First-principles data

OH-terminated α-cristobalite SiO₂(101) with 4.9 OH nm⁻² as single silanols, reaction Ge-O-H* + Sn(NMe2)4 → Ge-O-Sn(NMe2)3* + HNMe2 (next cycle's ligand exchange; following O-H* + GeCl4 → O-GeCl3* + HCl and then O-GeCl3* + H2O → O-GeCl2(OH)* + HCl and then O-GeCl2(OH)* + H2O → O-GeCl(OH)2* + HCl and then O-GeCl(OH)2* + H2O → O-Ge(OH)3* + HCl; the grafted Ge is bonded to one O of the surface), 1.63 nm² surface cell by HSE06-D3(BJ)//r2SCAN+rVV10 with a ωB97M-V cluster correction (remark: not checked against measurements) → E_ads before reaction (negative = bound) -1.58 eV, reaction energy from separated reactants to separated products -1.16 eV, ΔE_rxn from separated reactants to products still adsorbed on the surface -1.94 eV, desorption energy of the gas-phase product 0.77 eV
chlorinated α-Al₂O₃(0001) (5.1 nm⁻² terminal Cl, 5.1 nm⁻² μ-OH), reaction O-H* + Hf(NEtMe)4 → O-Hf(NEtMe)3* + HNEtMe (first ligand exchange), surface cell area 1.37 nm² by ωB97M-V//r2SCAN+rVV10 (remark: not checked against measurements) → reactant adsorption energy (negative if bound) -0.66 eV, best-site reaction energy including product desorption, from separated reactants to separated products (best of the sites found) -1.68 eV
β-Si₃N₄(0001) with NH₂ and NH coverages of 6.0 and 6.0 nm⁻², etch step (*N)SiF3 + CHF3(g) → *N(CHF2) + SiF4(g) (CHF3 breaking the last Si-N back bond; once the site has reacted with 2 HF), 1.50 nm² supercell by rev-vdW-DF2//r2SCAN+rVV10 (remark: not checked against measurements) → E_ads of the reactant (negative if bound) -0.34 eV, reaction energy from separated reactants to separated products -0.45 eV, ΔE on going from isolated reactants to isolated products at the preferred site among those tested -0.64 eV, E(adsorbed products) − E(separated reactants) -0.74 eV
monoclinic-phase HfO₂(1̄11) with no adsorbates, reaction WF6 → WF5* + F* (dissociative adsorption), surface cell area 1.31 nm² by HSE06-D3(BJ)//r2SCAN+rVV10 (remark: not checked against measurements) → reactant adsorption energy (negative if bound) -2.67 eV, reaction energy with the separated reactants as the zero of energy, to the product -2.75 eV, reaction energy for the lowest-energy site found, from separated reactants to product -2.80 eV
(2×1) dimer reconstruction of silicon (100) bearing one chemisorbed hydrogen atom on each dimer atom, reaction Si-H* + TaF5 → Si-TaF4* + HF (ligand exchange on a hydrogen-ended surface), 1.18 nm² surface cell by rev-vdW-DF2//r2SCAN+rVV10 (remark: not checked against measurements) → E_ads before reaction (negative = bound) -0.52 eV, reaction energy from separated reactants to separated products 1.09 eV, ΔE_rxn from separated reactants to products still adsorbed on the surface 0.85 eV, desorption energy of the gas-phase product 0.24 eV
hydroxylated wurtzite ZnO (101̄0) with terminal OH, bridging OH and H₂O densities of 3.0, 3.0 and 3.0 nm⁻² respectively, reaction O-H* + Si2Cl6 → O-Si(SiCl3)Cl2* + HCl (first ligand exchange; SiCl3 = trichlorosilyl), surface cell area 1.34 nm² by RPBE//r2SCAN+rVV10 (remark: not checked against measurements; that state lies past the path's highest saddle) → reactant adsorption energy (negative if bound) 0.76 eV
rutile TiO₂ (110) with no adsorbates, reaction H2O → OH* + H* (dissociative adsorption), surface cell area 1.15 nm² by ωB97M-V//r2SCAN+rVV10 (remark: not checked against measurements; sensitive to the slab's thickness) → reactant adsorption energy (negative if bound) -1.10 eV, reaction energy with the separated reactants as the zero of energy, to the product -1.32 eV
Ge(111) whose top-layer Ge atoms each carry one Br, etch step Cl2(g) → Cl (on a further Br) + Cl (on a further Ge), with the surface's Ge-Br parted, which frees BrCl (the first reaction of Cl2 near the Ge-Ge back bond of (*Ge)3GeBr), surface unit cell of 1.25 nm² by r2SCAN+rVV10 (remark: not checked against measurements) → reactant adsorption energy before reaction (negative means binding) -0.18 eV, reaction energy with the separated reactants as the zero of energy -0.50 eV
hydroxylated rutile SnO₂(110) with 4.7 terminal and 4.7 bridging OH groups per nm², reaction O-In(NMe2)2* + H2O → O-In(NMe2)(OH)* + HNMe2 (co-reactant's ligand exchange; following O-H* + In(NMe2)3 → O-In(NMe2)2* + HNMe2; the grafted In is bonded to one O and one OH of the surface), surface cell area 1.29 nm² by HSE06-D3(BJ)//r2SCAN+rVV10 (remark: not checked against measurements; sensitive to the slab's thickness; the starting fragment isn't quite the equation's) → reactant adsorption energy (negative if bound) -0.89 eV, reaction energy from separated reactants to separated products -0.19 eV, best-site reaction energy including product desorption, from separated reactants to separated products (best of the sites found) -0.27 eV, reaction energy to the adsorbed product state, referenced to the separated reactants, before desorption -1.00 eV, desorption energy of the gaseous product 0.80 eV
clean GaAs(110), strained by +3.0% in its plane, reaction Ga(CH3)3(g) → Ga(CH3)2* + CH3* (dissociative adsorption; Ga(CH3)2 goes to the As atom and CH3 to the Ga atom) at two bonded surface atoms (bare Ga and bare As), 1.44 nm² cell by r2SCAN+rVV10 (remark: not checked against measurements) → reactant adsorption energy (negative if bound) -0.96 eV, reaction energy with the separated reactants as the zero of energy, to the product -1.46 eV
otherwise H-terminated diamond (111) surface, reaction H2O(g) → OH* + H* (dissociative adsorption) at two neighbouring top atoms (bare C and bare C), surface cell area 0.88 nm² by rev-vdW-DF2//r2SCAN+rVV10 (remark: not checked against measurements; a structure isn't fully relaxed; its electronic state is in doubt) → reactant adsorption energy (negative if bound) -0.34 eV, reaction energy with the separated reactants as the zero of energy, to the product -3.44 eV
otherwise H-covered 4H-SiC(0001̄), reaction H2O(g) → OH* + H* (dissociative adsorption) at two neighbouring top atoms (bare C and bare C), surface cell area 0.98 nm² by r2SCAN+rVV10 (remark: not checked against measurements) → reactant adsorption energy (negative if bound) -0.32 eV, reaction energy with the separated reactants as the zero of energy, to the product -2.70 eV
Cl-passivated Ge(001)-(2×1), reaction P(SiH3)3(g) + Cl* → P(SiH3)2* + SiH3Cl(g) (exchange with a surface group; the two bonds swap partners) at a surface Sn atom next to Ge, surface cell area 2.56 nm² by r2SCAN+rVV10 (remark: not checked against measurements) → reactant adsorption energy (negative if bound) -0.55 eV, reaction energy from separated reactants to separated products -0.44 eV, reaction energy to the adsorbed product state, referenced to the separated reactants, before desorption -0.53 eV, desorption energy of the gaseous product 0.09 eV
H/Si₀.₅Ge₀.₅(100)-(2×1) at a coverage of one H on each dimer atom, etch step (*Ge)2(*SiH)Ge• + CH3Cl(g) → (*Ge)2(*SiH)GeCl + CH3(g) (the dangling bond taking Cl from CH3Cl), 1.22 nm² supercell by r2SCAN+rVV10 (remark: not checked against measurements; one random arrangement of the alloy) → E_ads of the reactant (negative if bound) -0.25 eV, reaction energy from separated reactants to separated products -0.15 eV, E(adsorbed products) − E(separated reactants) -0.20 eV, desorption energy of the gas-phase product 0.05 eV
adsorbate-free zinc-blende ZnS(110) surface, etch step CH3F(g) → CH3 (on 1 S) + F (on 1 Zn) (CH3F breaking its C-F bond), surface unit cell of 1.22 nm² by HSE06-D3(BJ)//r2SCAN+rVV10 (remark: not checked against measurements) → reactant adsorption energy before reaction (negative means binding) -0.41 eV, reaction energy with the separated reactants as the zero of energy -0.33 eV